Bi2ScFeO6 in R3, +3% biaxial strain in the (11-20) plane; PET-OMat-S (machine-learned potential); energy relative to the unstrained structure: 11.10 meV/atom; mean in-plane stress (negative in compression): 4.218 GPa
WSnO₅ in No. 26, +2% uniaxial strain parallel to [001]; DFT (r2SCAN); energy relative to the unstrained structure: 0.692 meV/atom; uniaxial stress (tension positive): 0.697 GPa
Zn₅Pt₃ in No. 25, ε_biax = +1.5% in the (001) plane; MACE-MPA-0 (machine-learned potential); energy relative to the unstrained structure: 3.483 meV/atom; mean in-plane stress (negative in compression): 2.479 GPa
ordered Si₀.₂₅Ge₀.₇₅ in No. 187, +2% uniaxial strain parallel to [11̄00]; MACE-MPA-0 (machine-learned potential); energy relative to the unstrained structure: 3.251 meV/atom; uniaxial stress (tension positive): 2.282 GPa
ordered Sn₀.₅Ge₀.₅Bi₂Se₄, two-dimensional structure, +1.2% in-plane biaxial strain; DFT (PBEsol); energy relative to the unstrained structure: 1.944 meV/atom; mean in-plane stress (σxx + σyy)/2 (negative in compression): 1.327 N/m
defect chalcopyrite Al₂CdTe₄, -1% uniaxial strain parallel to [100]; DFT (PBE); energy relative to the unstrained structure: 0.292 meV/atom; uniaxial stress (tension positive): -0.281 GPa
ordered Ta₀.₅Nb₀.₅VO₅ in No. 6, -2% uniaxial strain parallel to [010]; MACE-MPA-0 (machine-learned potential); energy relative to the unstrained structure: 3.049 meV/atom; uniaxial stress (tension positive): -3.562 GPa
PdLi₂O₂ in No. 71, ε_biax = +1% in the (100) plane; PET-OMat-S (machine-learned potential); energy relative to the unstrained structure: 1.009 meV/atom; mean in-plane stress (negative in compression): 1.518 GPa
ordered W₀.₅Mo₀.₅Se₂, two-dimensional structure, +3% in-plane biaxial strain; SevenNet-0 (machine-learned potential); energy relative to the unstrained structure: 22.71 meV/atom; mean in-plane stress (σxx + σyy)/2 (negative in compression): 3.592 N/m
wurtzite BeTe, ε_biax = -1.2% in the (0001) plane; DFT (PBE); energy relative to the unstrained structure: 2.996 meV/atom; mean in-plane stress (negative in compression): -1.768 GPa
ordered KTa₀.₅Nb₀.₅O₃ in No. 160, ε_biax = -4.5% in the (112̄0) plane; SevenNet-l3i5 (machine-learned potential); energy relative to the unstrained structure: 51.22 meV/atom; mean in-plane stress (negative in compression): -15.10 GPa
anti-Ruddlesden-Popper Ca₄Sb₂O, (001) biaxial strain, ε∥ = -3%, ε⊥ = 0; DFT (PBEsol); energy relative to the unstrained structure: 21.72 meV/atom; mean in-plane stress (negative in compression): -4.912 GPa
PdK₂Cl₄ in No. 123, ε_biax = +1.5% in the (001) plane; PET-OMAD-S+D3(BJ) (machine-learned potential); energy relative to the unstrained structure: 1.299 meV/atom; mean in-plane stress (negative in compression): 0.511 GPa
C in No. 227, ε = -3% along [001], all other strain components zero; vdW-DF-cx; energy relative to the unstrained structure: 17.07 meV/atom; uniaxial stress (tension positive): -32.32 GPa
ordered Mg₀.₅Zn₀.₅O in No. 12, ε = +3% along [010], all other strain components zero; DFT (PBEsol); energy relative to the unstrained structure: 7.739 meV/atom; uniaxial stress (tension positive): 8.403 GPa
wurtzite GaAs in P63mc, +3.6% uniaxial strain along [11-20]; DFT (r2SCAN); energy relative to the unstrained structure: 10.27 meV/atom; uniaxial stress (tension positive): 4.027 GPa
ordered Sn₀.₅Ge₀.₅ in No. 51, -0.8% uniaxial strain parallel to [100]; LAK; energy relative to the unstrained structure: 0.507 meV/atom; uniaxial stress (tension positive): -0.654 GPa
Ga₂In₄As₃Sb₃ in No. 38, +6.75% shear deformation between [100] and [010]; MACE-MPA-0 (machine-learned potential); energy relative to the unstrained structure: 6.204 meV/atom; shear stress τ: 1.102 GPa
B11 CuTi, (100) biaxial strain, ε∥ = +1%, ε⊥ = 0; EAM (force field); energy relative to the unstrained structure: 2.029 meV/atom; mean in-plane stress (negative in compression): 2.124 GPa
ordered Al₂Mg₀.₅Zn₀.₅O₄ in No. 216, ε_biax = -1% in the (111) plane; DFT (PBE); energy relative to the unstrained structure: 2.785 meV/atom; mean in-plane stress (negative in compression): -4.299 GPa
GeSiCSn in Cm, -3% biaxial strain in the (001) plane; PET-MAD-S 1.6 (machine-learned potential); energy relative to the unstrained structure: 18.53 meV/atom; mean in-plane stress (negative in compression): -5.585 GPa
Ca₂PI in No. 166, +2.4% uniaxial strain parallel to [112̄0]; CHGNet 0.3.0 (machine-learned potential); energy relative to the unstrained structure: 1.815 meV/atom; uniaxial stress (tension positive): 0.842 GPa
B3 AlP, ε_biax = +2.25% in the (001) plane; DFT (r2SCAN); energy relative to the unstrained structure: 8.391 meV/atom; mean in-plane stress (negative in compression): 2.911 GPa
ordered In₀.₅Ga₀.₅P₀.₅As₀.₅ in No. 25, (001) biaxial strain, ε∥ = +1.5%, ε⊥ = 0; DFT (LDA); energy relative to the unstrained structure: 5.168 meV/atom; mean in-plane stress (negative in compression): 2.296 GPa
ordered MgGe₀.₅Si₀.₅O₃ in No. 9, ε_biax = +2.4% in the (010) plane; DFT (PBEsol); energy relative to the unstrained structure: 8.173 meV/atom; mean in-plane stress (negative in compression): 5.242 GPa
SnFe₃Si in No. 160, ε_biax = -1% in the (0001) plane; PET-OMat-S (machine-learned potential); energy relative to the unstrained structure: 2.796 meV/atom; mean in-plane stress (negative in compression): -3.205 GPa
TaSi₂C₃ in No. 156, ε_biax = -1% in the (0001) plane; PET-OMat-S (machine-learned potential); energy relative to the unstrained structure: 3.287 meV/atom; mean in-plane stress (negative in compression): -4.636 GPa
CdHgZn2S4 in P3m1, +2.4% biaxial strain in the (0001) plane, other dimensions held; DFT (PBEsol); energy relative to the unstrained structure: 10.32 meV/atom; mean in-plane stress (negative in compression): 3.174 GPa
NiPd₄Ti₃Si₈ in No. 6, -0.5% uniaxial strain parallel to [100]; PET-OMat-S (machine-learned potential); energy relative to the unstrained structure: 0.131 meV/atom; uniaxial stress (tension positive): -0.577 GPa
InGa3Te4 in P3m1, +2% uniaxial strain along [1-100]; PBE+D3(BJ); energy relative to the unstrained structure: 2.100 meV/atom; uniaxial stress (tension positive): 1.126 GPa
ordered W₀.₅Mo₀.₅S₂ in No. 164, ε_biax = +0.5% in the (0001) plane; r²SCAN+D3(BJ)+SOC; energy relative to the unstrained structure: 0.839 meV/atom; mean in-plane stress (negative in compression): 1.486 GPa
ZnK₄AsP in No. 160, ε = +3% along [112̄0], all other strain components zero; DFT (r2SCAN); energy relative to the unstrained structure: 2.783 meV/atom; uniaxial stress (tension positive): 0.886 GPa